{"formula": "HCOOH* → HCOO* + H* on Rh(211) already carrying 5.6 × 10¹⁴ Cl adatoms/cm²", "case": "1.07 nm² cell", "xc": "rev-vdW-DF2", "remark": "not checked against measurements", "reaction energy (each species adsorbed separately) [eV]": -0.15}
{"formula": "the reaction NH3* → NH2* + H* on Ir(111) precovered with 2.9 CH2CHCH2 per nm²", "case": "1.03 nm² cell", "xc": "rev-vdW-DF2", "remark": "not checked against measurements", "reaction energy (each species adsorbed separately) [eV]": 0.04}
{"formula": "Si3H8* → SiH3SiH2* + SiH3* step on MnP-type RhSi(011) (setting b < a < c) with Si termination and 12.6 Si atoms nm⁻² of precoverage", "case": "1.58 nm² cell", "xc": "r2SCAN+rVV10//rev-vdW-DF2", "remark": "not checked against measurements; the search may have missed a lower arrangement of the layer", "reaction energy (each species adsorbed separately) [eV]": -1.20}
{"formula": "surface reaction Si(CH3)2(OC(CH3)(CHC(CH3)(O)))(ads) → acac(ads) + Si(CH3)2(ads) on Cu(111)", "case": "acac: acetylacetonate", "xc": "RPBE//rev-vdW-DF2", "remark": "not checked against measurements", "reaction energy (each species adsorbed separately) [eV]": 0.64}
{"formula": "reaction tmeda* → CH3N(CH2)CH2CH2N(CH3)CH3* + H* on Al-terminated NiAl(100)", "case": "tmeda: tetramethylethylenediamine", "xc": "rev-vdW-DF2", "remark": "not checked against measurements", "reaction energy (each species adsorbed separately) [eV]": -0.66}
{"formula": "H-containing amorphous SiBCN (8 at.% H, simulated as Si28B24N54C8H10)", "case": "reaction Si-C + CH3OH → Si-OCH3 + H-C of one molecule with one Si-C bond, at one 1.93 Å bond picked for a low transition state, with the attacked Si bonded to 3 N and 1 C, and the leaving C to 2 B and 2 Si at angles of 95°, 112° and 129° to the bond", "xc": "PBE0-D3(BJ) on r2SCAN+rVV10 geometries", "remark": "the same calculation in r2SCAN+rVV10 missed its lab check on reaction energies; the glass is a bond-switching model; other bonds change too; this glass's gap and easiest reactions may be those of defects", "reaction energy (from the free gas and the empty glass, negative if favourable) [eV]": -0.61}
{"formula": "amorphous Si3N4 with F and NH surface densities of 4.3 and 4.3 nm⁻², respectively", "case": "etch step (*N)3SiF + HF(g) + NH3(g) → (*N)2SiF2 + *NH + NH3(g) (HF breaking the Si-N back bond, with NH3 as the proton's relay), at the Si that starts bonded to F at 1.58, N at 1.73, N at 1.77 and N at 1.80 Å, whose 1.80 Å bond breaks, 1.16 nm² cell", "xc": "RPBE//r2SCAN+rVV10", "remark": "not checked against measurements; its edge-sharing tetrahedra may be unusually reactive; one patch of a glass that a learned potential made; one site of one small amorphous model; the surface is metastable, as it has a lower form", "reaction energy (from the separated reactants to the separated products) [eV]": -1.57, "reaction energy (from the separated reactants to the adsorbed products, before desorption) [eV]": -1.74, "desorption energy of the gaseous product [eV]": 0.18}
{"formula": "reaction Al(N(CH3)2)2(CH3)* → Al(N(CH3)2)(CH3)* + N(CH3)2* on Al-terminated D023-ZrAl3(110)", "xc": "RPBE//rev-vdW-DF2", "remark": "this method puts whole depositions too far uphill", "reaction energy (each species adsorbed separately) [eV]": -0.50}
{"formula": "*CH3C(CH2)NCCH3 → *CH3CNC(CH2)CH2 + *H on the Co/Si-terminated CoSi2(110) facet", "xc": "optB88-vdW//rev-vdW-DF2", "remark": "not checked against measurements; the surface itself rearranges", "reaction energy (each species adsorbed separately) [eV]": 0.21}
{"formula": "reaction Al(EtCp)(CH3)2* → Al(CH3)2* + (EtCp)* on Al-terminated Ni2Al3(10-11)", "xc": "rev-vdW-DF2", "remark": "this method puts whole depositions too far uphill; an adsorbate's ring lies on the surface, and has nearly left its metal", "reaction energy (each species adsorbed separately) [eV]": -0.48}
{"formula": "α-cristobalite SiO2(101) surface with 4.9 single silanol groups/nm²", "case": "reaction O-GaMe2* + Me2NNH2 → O-GaMe(NHNMe2)* + CH4 (co-reactant's ligand exchange; following O-H* + GaMe3 → O-GaMe2* + CH4; the grafted Ga is bonded to one O and one OH of the surface), 1.63 nm² cell", "xc": "r2SCAN+rVV10", "remark": "not checked against measurements", "reaction energy (from the separated reactants to the separated products) [eV]": -0.62, "reaction energy (from the separated reactants to the separated products, at the best site found) [eV]": -0.99, "reaction energy (from the separated reactants to the adsorbed products, before desorption) [eV]": -0.83, "desorption energy of the gaseous product [eV]": 0.22}
{"formula": "reaction Al(CH3CH(CH2)CH3)3* + CuCl* → Al(CH3CH(CH2)CH3)3Cl* + Cu* on Al/Cu-terminated θ-CuAl2(101)", "xc": "RPBE//rev-vdW-DF2", "remark": "this method puts whole depositions too far uphill", "reaction energy (each species adsorbed separately) [eV]": -0.20}